{"formula": "Sr2MgTeO6", "sg": "#12", "case": "Li_Sr, under the most favorable growth conditions for the defect", "xc": "r2SCAN with HSE06 band edges", "energy of defect formation with the Fermi level at the gap centre [eV]": 1.01}